First-principles data

r²SCAN run on Be atom inserted into amorphous InGaZnO₄, charge state +2, averaged over the lowest-energy site in each cell (remark: this method missed its lab check; a learned potential made the glass) finished: shortest Be–X distance (X = any atom) = 1.63 Å